{"compound": "Si", "system": "substitutional S atom (S_Si), charge state +1, total spin 1/2, approximate point group C3v", "method": "DD-PBE0 on HSE06 geometries", "net spin magnetization summed over all S sites [electrons]": 0.05, "net spin magnetization summed over all Si sites [electrons]": 0.95}